Calculated properties

- SrSn3Ti4O12 (strontium tin titanium oxide) in Amm2, -1.5% uniaxial strain along [010]: DFT-r2SCAN (remark: doubtful) reciprocal of the direction-averaged inverse hole effective mass 0.893 m0
- Ta-W-Ir compound Ta2W2Ir in I4/mmm: vdW-DF3-opt2 DOS near E_F (about ±0.2 eV) 0.737 states/eV per atom
- HfZr2Ni4Ge4 (hafnium zirconium nickel germanide) in Immm: DFT-HSE06 E_f -0.77 eV/atom
- SnCs2Cl2At2 in I4/mmm, at 1 GPa: SCAN mean atomic volume 41.1 Å³ per atom